Computed values

Formula & Space group & Case & Theory & Remark & Result \\
\hline
orthorhombic disilicon dinitride oxide & Cmc2_1 & nearest-neighbor P_Si–P_Si pair, q = -2, point group C1 & RPBE at r²SCAN's lattice & - & defect bond length d_P-N (shortest) 1.545 angstrom \\
low-cristobalite SiO2 (101) facet terminated by single silanols at 4.9/nm² & - & Si atom (in C4H11O2Si; bonded to H and 2 O, and to O of the surface) of the adsorbed product of the step O-Si(OEt)3* → O-SiH(OEt)2* + MeCH=O (earlier: Si(OEt)4 binds at O-H and loses OEt as EtOH), areal coverage of 0.61 per square nanometer & HSE06 ΔSCF on r²SCAN+rVV10 geometries & not checked against measurements; the product may have lower forms & core-level Si 2p3/2 binding-energy shift (relative to Si bonded to 4 O in gaseous Si(OEt)4) 0.73 eV \\
gaseous GeHMe2Cl & - & name: chlorodimethylgermane & G0W0@ωB97X-D3(BJ)//ωB97X-D3(BJ) & - & electron binding energy of occupied level 7, numbered downward from the highest with degenerate levels taken together 17.4 eV \\
the aqueous conversion of [Fe(C3H2O4)3]³⁻ (octahedral, sextet, ligand bound by 6 carboxyl O) to [Fe(C3H2O4)3(H2O)]³⁻ (octahedral, sextet, ligand bound by 5 carboxyl O) & - & balanced by liquid water; ligand, in any protonation state: malonate & ωB97M-V/SMD//B3LYP-D4 with no outer waters & not checked against measurements & ΔG⦵ at 25 °C 33.4 kJ mol⁻¹ \\